{"compound": "Ni₃CuGa₂", "space_group": "P3̄m1, trigonal", "method": "r2SCAN", "3d-projected local density of states at the Fermi level per eV per nickel atom": 0.65, "3d-projected local density of states at the Fermi level per eV per copper atom": 0.13, "4s-projected local density of states at the Fermi level per eV per gallium atom": 0.049, "4p-projected local density of states at the Fermi level per eV per gallium atom": 0.31}
{"compound": "Y₃FeIn₃Ge₂", "space_group": "P6̄2m, hexagonal", "method": "r2SCAN", "E_f [eV atom⁻¹]": -0.60}
{"compound": "NaYbCu₂F₈", "space_group": "I422, tetragonal", "method": "r2SCAN", "magnetisation μ0M [T]": 0.081}
{"compound": "LaCuGa₆", "space_group": "P4/mmm, tetragonal", "method": "r2SCAN", "density of electronic states at εF [per eV per atom]": 0.19}